| Compound | Symmetry | Functional | Mean Bader charge (Ba) [e] | Mean Bader charge (Ga) [e] | Mean Bader charge (Sn) [e] |
|---|---|---|---|---|---|
| intermetallic Ba₃Ga₄Sn₄ | Immm | r²SCAN | 1.24 | -0.37 | -0.56 |